- PtLa4SeS2 in P2/m: DFT-r2SCAN mean atomic volume 27 Å³ per atom
- fcc argon: r²SCAN+D3(BJ) Voigt–Reuss–Hill shear modulus 1.90 GPa, E_Hill 4.75 GPa, elastic tensor component C11 4.67 GPa, elastic tensor component C12 2.42 GPa, elastic tensor component C44 2.70 GPa; vs experimental value: shear modulus = 1 GPa (solid, 76.8 K, Hill average of single-crystal elastic constants), Young's modulus = 3.5 GPa (solid, 0 K), C11 = 4.39 GPa (solid, single crystal, 0 K, ultrasonic pulse echo), C12 = 1.49 GPa (fcc, single crystal, 82 K, Brillouin scattering), C44 = 1.17 GPa (fcc, single crystal, 82 K, Brillouin scattering)